Simulation summary

[PET-OMat-S (machine-learned potential)] Cr7Ge in Pm-3, no. 200 (remark: without LO-TO splitting): highest zone-center phonon frequency = 309 cm-1
[DFT-r2SCAN] molybdenum(VI) oxide in P63, no. 173, biaxially strained by +2.4% in the (10-10) plane, cell otherwise fixed (remark: without LO-TO splitting): highest zone-center phonon frequency = 977 cm-1; vs expt.: unstrained MoO3 (Pnma): highest zone-centre phonon = 1004 cm⁻¹ (298 K, b_u Mo-O1 stretch, infrared spectroscopy)
[DFT-r2SCAN] SrLa2Te2F4 in I4/mmm, no. 139, keeping the SrLa2Se2F4 lattice (remark: without LO-TO splitting): highest zone-center phonon frequency = 408 cm-1
[DFT-HSE06] Ag2Al in Cmmm, no. 65 (remark: without LO-TO splitting): highest zone-center phonon frequency = 231 cm-1